Computed values

Q: What does a mean-field microkinetic model on optB88-vdW//rev-vdW-DF2 (worse than guessing on published processes) give for thermal ALD of Al3Ti on Al-terminated Al3Ti(110) from TiCl4, then Al(CH3)2Cl, then H2 (doses: 10 Pa for 2 s then 100 Pa for 10 s then 100 Pa for 10 s, with 5 s purges) (remark: this model missed its lab check; saturation is unsure, as dense layers rebuild the surface; no growth of Al3Ti, with solid C favoured; that may be false, as this functional puts deposition too far uphill)?
A: The net growth per cycle (GPC) of Al at 400 °C is 0.42 atoms/nm² and the net growth per cycle (GPC) of Ti at 400 °C is 0.14 atoms/nm².

Task: estimate the a mean-field microkinetic model on optB88-vdW//rev-vdW-DF2 (worse than guessing on published processes) result for thermal ALD of CoAl on Al/Co-terminated CoAl(110) from Co(acac)2, then Al(N(CH3)2)3, then H2 (doses: 10 Pa for 2 s then 100 Pa for 10 s then 100 Pa for 10 s, with 5 s purges, acac: acetylacetonate) (remark: this model missed its lab check; the model has no sink for the precursor's carbon, so any that stays limits growth; no growth of CoAl, with solid Al2O3 favoured; that may be false, as this functional puts deposition too far uphill).
Answer: net growth per cycle (GPC) of Al at 100 °C 0.00 atoms/nm² and net growth per cycle (GPC) of Co at 100 °C 0.00 atoms/nm²